DFT results

According to PBEsol, γ-Ge3N4 (Fd-3m) has a 50th-percentile optical transition energy of 7.551 eV.

At the AM05 level, monoclinic AlNbO4 (+1.6% [010] uniaxial strain, lateral dimensions fixed) (remark: doubtful) shows a hole effective mass mh* harmonically averaged over directions of 2.992 m0.

According to SOGGA11, P2O5 (P63/mmc) has a calculated min. direct gap of 1.637 eV.

At the AM05 level, Ta2CuCo3Ni2 (Cmmm) (remark: doubtful: it includes the strain energy of another functional's geometry) shows a formation energy of -0.25 eV atom⁻¹.

According to PET-OMat-S (machine-learned potential), MgCd4S3Te2 (R3m) (remark: without LO-TO splitting) has a maximum zone-center phonon frequency (no LO-TO splitting) of 288 cm^-1.

At the PBEsol level, Mo4Al2CN (P-31m) (constrained to the Ta4Al2CN lattice) shows an average DOS within approximately ±0.4 eV of the Fermi level of 0.726 states/eV per atom.

At the PBEsol level, ScBN2 (P3m1) shows a calculated VBM–CBM gap of 1.91 eV.

At the rVV10 level, C8H6S2 (P21/c) shows a formation energy of -0.02 eV atom⁻¹.

At the PET-MAD-S 1.6 (machine-learned potential) level, TiW4Si3C8 (P3m1) shows a formation energy of 0.20 eV atom⁻¹.

According to LAK, TiPt2Si6 (P-3m1) (on the lattice of TiNi2Si6) has an average DOS within approximately ±0.2 eV of the Fermi level of 0.355 states/eV per atom.

At the HSE06 level, AgYPo2 (Fd-3m) shows a calculated VBM–CBM gap of 1.26 eV.

According to MACE-MPA-0 (machine-learned potential), SmS2 (P21/c) has an atomic volume of 21.3 Å^3/atom.